DFT results

Compound; Space group; Case; Theory; Average nearest-neighbor distance [Å]; Film thickness measured between the outermost atomic centers [Å]; Shortest interatomic distance [Å]
VPt4; I4/m; (110) surface, 13.0 Å film; r2SCAN; 2.654; 11.87; 2.597